Q: What does r2SCAN+rVV10 give for the reaction Si-H* + InMe3 → Si-InMe2* + CH4 (ligand exchange on a hydrogen-ended surface) on 4H-SiC(0001) with every top-layer Si capped by one H (0.98 nm² supercell) (remark: on the hexagonally stacked one of this polytype's two terraces)?
A: The theoretical electronic gap of the thin slab model with its surface states prior to the reaction step is 2.84 eV, the theoretical thin-slab band gap including surface states at the transition state is 2.27 eV and the theoretical HOMO–LUMO gap of the thin slab after reaction (including surface states, any gaseous by-product removed) is 2.79 eV.

Task: estimate the LAK on r2SCAN geometries result for an O atom (bonded to 3 In; 2.57 Å from the defect) at interstitial H (charge -1; as H on metal; nearest metals In at 1.9 Å, In at 1.9 Å, In at 2.3 Å, In at 3.0 Å and Zn at 3.6 Å) in indium zinc oxide (amorphous, 5 In per 1 Zn) (remark: such values missed their lab check; a learned potential made the glass; usually not the lowest form at this charge).
Answer: ¹⁷O QCC (C_Q) 4.23 MHz

Q: What does r2SCAN+rVV10 give for one He atom in amorphous Hf2Si2O5N2 (remark: not checked against measurements; a learned potential made the glass; in some cells a structure isn't fully relaxed)?
A: The median of ETS − E_min for diffusion over 5 cells (TS: highest point of the easiest path through the glass, min: lowest-energy site) is 0.86 eV and the zero-point-corrected migration barrier (maximum along the most favorable pathway through the glass, referenced to the deepest site, median of 5 simulation cells) is 0.90 eV.

Task: estimate the transition-state theory on PBEsol with r2SCAN+rVV10's prefactor result for a lone Al adatom at a step of Pt(100) whose edge runs along a close-packed row (remark: the same calculation in r2SCAN+rVV10 missed its lab check on barriers; the prefactor is assumed, and may be tenfold off).
Answer: single-path rate of adatom descent at the step via atomic exchange at 25 °C 33 s⁻¹, single-path rate of adatom descent at the step via atomic exchange at 100 °C 6400 s⁻¹, single-path rate of adatom descent at the step via atomic exchange at 250 °C 2.7e+06 s⁻¹ and single-path rate of adatom descent at the step via atomic exchange at 400 °C 7.6e+07 s⁻¹

Task: estimate the LAK on r2SCAN geometries result for an O atom (bonded to 3 Ga; 2.78 Å from the defect) at an O vacancy holding one H (charge -1; as H on metal; the missing O was bonded to 3 Ga; nearest metals Ga at 1.5 Å, Ga at 1.5 Å, Ga at 1.8 Å, Ga at 3.3 Å and Ga at 3.5 Å) in amorphous Ga-Zn oxide (Ga:Zn = 5:1) (remark: such values missed their lab check; a learned potential made the glass; metals trap two of the electrons).
Answer: ¹⁷O QCC (C_Q) 4.46 MHz

Q: What does transition-state theory on HSE06-D3(BJ)//r2SCAN+rVV10 with a CCSD(T) cluster correction give for the etch step (*N)2(*NH)SiH + HF(g) → (*N)2SiHF···*NH2 (HF adding across the Si-N back bond (to *NH)) on β-phase Si3N4(0001) with 6.0 Si-H and 6.0 NH per square nanometre (1.50 nm² surface cell) (remark: r2SCAN+rVV10 missed its lab check on barriers)?
A: The log10 of the reaction rate per free site in s⁻¹ from the gas phase at 1 Torr and 25 °C is -12.9, the log10 of the reaction rate per free site in s⁻¹ from the gas phase at 1 Torr and 250 °C is -6.4, the log10 of the reaction rate per free site in s⁻¹ from the gas phase at 1 Torr and 600 °C is -2.9, the common logarithm of the rate coefficient in s⁻¹ for crossing the barrier from the adsorbed state at 25 °C is -9.6, the common logarithm of the rate coefficient in s⁻¹ for crossing the barrier from the adsorbed state at 250 °C is -0.3 and the common logarithm of the rate coefficient in s⁻¹ for crossing the barrier from the adsorbed state at 600 °C is 4.6.

Task: estimate the optB88-vdW//rev-vdW-DF2 result for the Si3H8* → SiH3SiH2SiH2* + H* step on a NiSi(111) slab with Ni/Si termination and 0.6 iPr-dad per nm² already adsorbed (1.54 nm² cell, iPr-dad: 1,4-diisopropyl-1,4-diazabutadiene) (remark: the same calculation in rev-vdW-DF2 missed its lab check on clean surfaces' barriers; an adsorbed state may be short-lived; getting through the layer probably has a higher barrier; no saddle, as the path falls straight to the products).
Answer: maximum energy along the proposed reaction path, relative to the adsorbed reactant 0.15 eV

Q: What does B3LYP-D4/C-PCM give for the cleavage of the Zr–O bond by H2O2 (O–O bond retained) in water for the Zr(OH)F2-OZr(OH)3 cluster model of ZrO2 (3 added explicit waters, c(etchant) = 1 mol/L, via initial addition of the new group to the metal) (remark: this method missed its lab check; the metal has fewer neighbors than in many solids, so may react far more easily than its film; the metal may hold too few waters; ωB97M-V's barriers on metals are below measured ones; forms with a further bridge, which can be much lower, were left out)?
A: The rise in G at 25 °C evaluated between the same two points as the ωB97M-V barrier is 54.4 kJ/mol.

Task: estimate the optB86b-vdW on r2SCAN geometries result for Fe diffusion by exchange with a vacancy in orthorhombic dinickel silicide (Ni2Si) (Pnma, orthorhombic) (replacing nickel, paired with a nickel vacancy, b the shortest and c the longest axis) (remark: not checked against measurements; activation energies built on it missed their lab check).
Answer: migration energy along [010] 1.23 eV, in-plane (100) migration barrier, upper bound 1.54 eV, upper bound on the migration barrier for three-dimensional diffusion 1.88 eV and peak energy of the highest impurity–vacancy exchange step, measured from the most strongly bound impurity–vacancy pair 1.23 eV

Task: estimate the ωB97M-V//ωB97X-D3(BJ) result for the gas-phase dissociation NiF(iPr-amd)⁻ → Ni(iPr-amd)⁻ (rearranged) + F (iPr-amd: N,N'-diisopropylacetamidinato) (remark: not checked against measurements; spin-contaminated; lacks the spin-orbit correction).
Answer: dissociation energy (T = 0 K) 5.74 eV

Task: estimate the r2SCAN+rVV10 result for the band of the bend of GeH bonded to three Ge (2 modes per cell) beside the reacting site before the step SiH4(g) → SiH3* + H* (at two bonded surface atoms (bare Ge and bare Ge)) on Ge(110) covered with hydrogen except at the reacting site (cell area 1.4 nm²).
Answer: harmonic vibrational frequency (intensity-weighted average) 579 cm-1 and vibrational wavenumber in the harmonic approximation with hydrogen exchanged for deuterium 413 cm-1

Q: What does r2SCAN on r2SCAN+rVV10 geometries give for a C atom (in a molecule with no bond to the surface; bonded to O and 2 C; one of 4 alike) of intact adsorbed Ni(acac)2 on (101)-oriented α-cristobalite SiO2 with a single-silanol surface concentration of 4.9 × 10¹⁴ cm⁻² (surface concentration Γ = 0.61 nm⁻²) (remark: less sure, as electrons probably drifted into a level that the hole pulls down)?
A: The Bader charge of C with the core hole (hole charge included) is -0.38 e and the core-hole-induced increase in the adsorbate's Bader electron count (overestimates CT) is 0.08.